Computed values

formula & symmetry & theory & energy of mixing ΔE$_{mix}$ (reference states: ZrRuIr$_2$ and ZrRuRh$_2$, both in space group P4/mmm) [meV per atom] \\
\hline
ZrRuIrRh & Pmmm & MACE-MPA-0 (machine-learned potential) & -1.107 \\